DFT results

Formula & Space group & Case & Theory & Electron affinity [eV] \\
\hline
Mg2HfO4 & #12 & (100) facet, thickness t = 21.1 Å & DFT (r2SCAN) & 2.0 \\